Simulation summary

KNH2 (P21/m)
functional: the RPA on parting layers (on PBEsol's orbitals, with r2SCAN+rVV10's spacing and relaxation)
exfoliation energy in the random phase approximation: 11.5 meV Å⁻²